{"formula": "tetragonal Rh4CuZnGa2", "sg": "P4/mmm", "xc": "r²SCAN", "NN Rh–Cu separation [angstrom]": 2.58, "NN Rh–Ga separation [angstrom]": 2.58, "NN Rh–Zn separation [angstrom]": 2.58}
{"formula": "HfZrAu", "sg": "P4/mmm", "xc": "r²SCAN", "NN Hf–Au separation [angstrom]": 2.96, "NN Zr–Au separation [angstrom]": 2.99}
{"formula": "Sc4Pt2AuZn", "sg": "R-3m", "xc": "r²SCAN", "NN Sc–Pt separation [angstrom]": 2.75, "NN Sc–Au separation [angstrom]": 2.87, "NN Sc–Zn separation [angstrom]": 2.87}
{"formula": "tetragonal SrCa2Cu2", "sg": "P4/mbm", "xc": "r²SCAN", "shortest Cu–Cu bond length [angstrom]": 2.42, "NN Ca–Cu separation [angstrom]": 3.12, "NN Sr–Cu separation [angstrom]": 3.21}
{"formula": "tetragonal Fr4BiSbCl12", "sg": "P4/mmm", "xc": "r²SCAN+rVV10", "NN Sb–Cl separation [angstrom]": 2.39, "NN Bi–Cl separation [angstrom]": 2.71, "NN Fr–Cl separation [angstrom]": 3.58}
{"formula": "orthorhombic Ta2NbPt3", "sg": "Pmma", "xc": "r²SCAN", "shortest Pt–Pt bond length [angstrom]": 2.79, "shortest Ta–Ta bond length [angstrom]": 2.79, "shortest Nb–Nb bond length [angstrom]": 2.80}
{"formula": "tetragonal La2Pt4AuGa3", "sg": "P-4m2", "xc": "r²SCAN", "NN Pt–Ga separation [angstrom]": 2.48, "NN Pt–Au separation [angstrom]": 2.75, "NN La–Pt separation [angstrom]": 3.11}
{"formula": "rhombohedral NiIr", "sg": "R-3m", "xc": "r²SCAN", "NN Ni–Ir separation [angstrom]": 2.59}